Simulation summary

LDA run on BaInP in P63/mmc, no. 194 finished: lowest optical phonon at the zone centre (negative if imaginary) = -67.33 cm⁻¹
PET-OMat-S (machine-learned potential) run on Al6CrMn8V in I4/mmm, no. 139 finished: lowest optical phonon at the zone centre (negative if imaginary) = 112.2 cm⁻¹
PBEsol run on C3N2V2Zr3 in I4/mmm, no. 139 finished: lowest optical phonon at the zone centre (negative if imaginary) = 121.1 cm⁻¹
MACE-MPA-0 (machine-learned potential) run on Zn3InAlSe6 in R3 finished: lowest optical phonon at the zone centre (negative if imaginary) = 52.43 cm⁻¹
WC run on Li4SnS4 in I-42m finished: lowest optical phonon at the zone centre (negative if imaginary) = 80.95 cm⁻¹
r2SCAN run on Fe2Si2Th in I4/mmm, no. 139 finished: lowest optical phonon at the zone centre (negative if imaginary) = 129.9 cm⁻¹
PBEsol run on BiCa2NbO6 in C2/m, no. 12 finished: lowest optical phonon at the zone centre (negative if imaginary) = -78.16 cm⁻¹
SevenNet-l3i5 (machine-learned potential) run on ordered Hf0.5Zr0.5TiMnRu in P-4m2, no. 115 finished: lowest optical phonon at the zone centre (negative if imaginary) = 77.66 cm⁻¹
MACE-MPA-0 (machine-learned potential) run on MnPd8 in I4/mmm, no. 139 finished: lowest optical phonon at the zone centre (negative if imaginary) = 100.1 cm⁻¹
HSE06 run on AgCu2Sn4 in C2/m finished: lowest optical phonon at the zone centre (negative if imaginary) = 50.73 cm⁻¹
SevenNet-l3i5 (machine-learned potential) run on N5Ti2V3 in P-6m2, no. 187 finished: lowest optical phonon at the zone centre (negative if imaginary) = 80.60 cm⁻¹
MACE-MPA-0 (machine-learned potential) run on Fe3Ni8Ru in C2/m, no. 12 finished: lowest optical phonon at the zone centre (negative if imaginary) = 115.7 cm⁻¹
HSE06+D3 run on SeF6 (selenium(VI) fluoride) in Im-3m, no. 229, pressurized to 6 GPa finished: lowest optical phonon at the zone centre (negative if imaginary) = -97.77 cm⁻¹
HSE06+D3(BJ) run on C8H6F3NO in P-1, no. 2, pressurized to 3 GPa finished: lowest optical phonon at the zone centre (negative if imaginary) = 55.23 cm⁻¹
PET-MAD-S 1.6 (machine-learned potential) run on Ge2Mg2NSb3 in C2, no. 5 finished: lowest optical phonon at the zone centre (negative if imaginary) = 44.60 cm⁻¹
PBEsol run on InNiSb in F-43m, no. 216 finished: lowest optical phonon at the zone centre (negative if imaginary) = 142.6 cm⁻¹